Calculated properties

NbCr6SnGe5 (P-6m2) by DFT (LDA) => near-Fermi-level density of states (DOS, window half-width ≈ 0.4 eV) 1.051 states/eV per atom
AlIn3P3Sb (Pm), substitutional Bi on the Sb site, 1/4 substitution by DFT-PBEsol => ΔE_sub 0.52 eV